First-principles data

zinc-blende GaP (space group #216), gallium-site magnesium adjacent to a phosphorus-site vacancy, charge +1, spin 1/2, about C3v symmetry, nucleus: P with 4 Ga at 2.36 to 2.37 Å, 5.78 Å from the atom with the most spin, mean of 3 alike
functional: DFT-HSE06
remark: this charge is never the stable one; the isotropic part lacks core polarization
principal ³¹P hyperfine value (smallest in size): 6.14 MHz
principal ³¹P hyperfine value (middle in size): 6.30 MHz
principal ³¹P hyperfine value (largest in size): 14.1 MHz

ZB InP, indium-site magnesium adjacent to phosphorus on the indium site, charge 0, spin 1/2, about C1 symmetry, nucleus: P with 1 P at 2.27 Å and 3 In at 2.61 to 2.68 Å, 4.0 Å from the atom with the most spin
functional: DFT-HSE06
remark: the isotropic part lacks core polarization
principal ³¹P hyperfine value (smallest in size): 60.1 MHz
principal ³¹P hyperfine value (middle in size): 63.6 MHz
principal ³¹P hyperfine value (largest in size): 111 MHz